Computed values

compound; system; method; remark; φ(r = 0.9 Å); φ(r = 1 Å); φ(r = 1.1 Å)
Ag + Tl system (two neutral atoms in free space); lowest-lying state found, rV(r)/(Z_1Z_2) in atomic units; scalar-relativistic r2SCAN; not checked against measurements; 0.00823; 0.00585; 0.00417